4H-SiC (space group P63mc), substitutional gold impurity at the silicon site, 4H polytype, charge -2, spin 1/2, on the hexagonal site of Si, about Cs symmetry, nucleus: Si with 4 C at 1.82 to 1.90 Å, 3.1 Å from the atom with the most spin, mean of 4 alike
functional: r²SCAN on HSE06 geometries
remark: the isotropic part lacks core polarization
isotropic hyperfine constant a(²⁹Si): 12.1 MHz
axial component b of the ²⁹Si hyperfine tensor (A∥ = a + 2b): -0.33 MHz